First-principles data

Compound  System  Theory  Remark  Result
amorphous SiO2 surface bearing 4.1 OH groups per nm²  bis(ethylcyclopentadienyl)ruthenium adsorbed on a full inhibitor layer of octylphosphonic acid (bound by OctPO3H2 + OH* → PC8H18O3* + H2O; 4.1 per nm²), less one molecule per cell,, 1.45 nm² cell  transition-state theory on HSE06-D3(BJ)//r2SCAN+rVV10  not checked against measurements; one patch of a glass that a learned potential made; the reference layer relaxed to a lower form; the slab has a lower form; with estimated vibrations  Arrhenius activation energy of molecular desorption (250 °C) 0.61 eV; log10 of the rate constant of molecular desorption in s⁻¹ (150 °C) 10.9; log10 of the rate constant of molecular desorption in s⁻¹ (250 °C) 12.4
pristine amorphous HfO2  tricarbonyl(trimethylenemethane)ruthenium adsorbed on a full inhibitor layer of (dimethylamino)trimethylsilane (bound by SiMe3(NMe2) → SiC3H9* + C2H6N*; 0.8 per nm²), 1.19 nm² cell  transition-state theory on ωB97M-V//r2SCAN+rVV10  not checked against measurements; one patch of a glass that a learned potential made; with estimated vibrations  Arrhenius activation energy of molecular desorption (250 °C) 1.00 eV; log10 of the rate constant of molecular desorption in s⁻¹ (150 °C) 5.9; log10 of the rate constant of molecular desorption in s⁻¹ (250 °C) 8.2; log10 of the rate constant of molecular desorption in s⁻¹ (350 °C) 9.7
clean Ru(0001) surface  tricarbonyl(trimethylenemethane)ruthenium adsorbed on a full inhibitor layer of CF3C2H4SH (bound by CF3C2H4SH → C3H4SF3* + ½ H2; 5.7 per nm²), less one molecule per cell,, 1.57 nm² cell  transition-state theory on r2SCAN+rVV10  not checked against measurements; the reference layer relaxed to a lower form; with estimated vibrations  Arrhenius activation energy of molecular desorption (250 °C) 0.58 eV; log10 of the prefactor of molecular desorption in s⁻¹ (250 °C) 17.6; log10 of the rate constant of molecular desorption in s⁻¹ (150 °C) 10.6; log10 of the rate constant of molecular desorption in s⁻¹ (250 °C) 11.9; log10 of the rate constant of molecular desorption in s⁻¹ (350 °C) 12.8
clean W(110) surface  bis(cyclopentadienyl)dimethylhafnium adsorbed on a full inhibitor layer of aniline (bound by aniline → C6H6N* + ½ H2; 2.7 per nm²), less one molecule per cell,, 1.48 nm² cell  transition-state theory on r2SCAN+rVV10  not checked against measurements; with estimated vibrations  Arrhenius activation energy of molecular desorption (250 °C) 0.98 eV; log10 of the prefactor of molecular desorption in s⁻¹ (250 °C) 17.8; log10 of the rate constant of molecular desorption in s⁻¹ (150 °C) 6.1; log10 of the rate constant of molecular desorption in s⁻¹ (250 °C) 8.4; log10 of the rate constant of molecular desorption in s⁻¹ (350 °C) 9.9
pristine TiN(100)  MoCl5 adsorbed on a full inhibitor layer of octylphosphonic acid (bound by OctPO3H2 → PC8H18O3* + ½ H2; 5.0 per nm²), 1.78 nm² cell  transition-state theory on optB88-vdW//r2SCAN+rVV10  not checked against measurements; the adsorbed precursor is ionized, so this holds only at about one per cell; with estimated vibrations  Arrhenius activation energy of molecular desorption (400 °C) 0.98 eV; log10 of the rate constant of molecular desorption in s⁻¹ (250 °C) 7.4; log10 of the rate constant of molecular desorption in s⁻¹ (400 °C) 9.5; log10 of the rate constant of molecular desorption in s⁻¹ (550 °C) 10.8